Formula; Symmetry; Case; Theory; Remark; Result
alpha-PbO2-type SnO2; Pbcn; electrons; HSE06 + spin-orbit coupling; -; "Seebeck coefficient (1e+18 cm⁻³ doping, 300 K) -301 μV/K; Seebeck coefficient (1e+19 cm⁻³ doping, 300 K) -126 μV/K; Seebeck coefficient (1e+20 cm⁻³ doping, 300 K) -32 μV/K"
CuCoSnS4; Imma; p-type conduction; r2SCAN + spin-orbit coupling; The undoped crystal's own electrons and holes change the coefficient by 10 μV/K or more up to 10¹⁹ per cm³ at 600 K and up to 10²⁰ at 900 K, and the second set's often at heavier doping and lower temperature too. Those values, of which some even have their sign reversed, hang on the gap, and on giving electrons and holes the same relaxation time. r2SCAN usually makes a gap too narrow; "Seebeck coefficient (1e+18 cm⁻³ doping, 300 K) 642 μV/K; Seebeck coefficient (1e+19 cm⁻³ doping, 300 K) 444 μV/K; Seebeck coefficient (1e+20 cm⁻³ doping, 300 K) 253 μV/K; Seebeck coefficient (1e+21 cm⁻³ doping, 300 K) 107 μV/K"
MgBe2Te3; Cc; free carriers (electrons); HSE06 + spin-orbit coupling; -; "Seebeck coefficient (1e+18 cm⁻³ doping, 300 K) -372 μV/K; Seebeck coefficient (1e+19 cm⁻³ doping, 300 K) -186 μV/K; Seebeck coefficient (1e+20 cm⁻³ doping, 300 K) -80 μV/K; Seebeck coefficient (1e+21 cm⁻³ doping, 300 K) -27 μV/K"
CaCu2S2; P-3m1; p-type conduction; r2SCAN + spin-orbit coupling; -; "Seebeck coefficient (1e+18 cm⁻³ doping, 300 K) 550 μV/K; Seebeck coefficient (1e+19 cm⁻³ doping, 300 K) 355 μV/K; Seebeck coefficient (1e+20 cm⁻³ doping, 300 K) 182 μV/K; Seebeck coefficient (1e+21 cm⁻³ doping, 300 K) 80 μV/K"